Crystal  Space group  Theory  Result
BaPd3O7  R-3  HSE06  calculated band-gap energy 2.79 eV
Ba4N2I  R-3m  r2SCAN+rVV10  average surface energy of the equilibrium crystal shape 0.32 J/m^2; degree of flatness of the equilibrium particle shape 1; elongation ratio of the Wulff shape 1.03; sphericity Ψ of the equilibrium particle shape 0.87; nanoparticle formation energy (size 5 nm) -0.921 eV/atom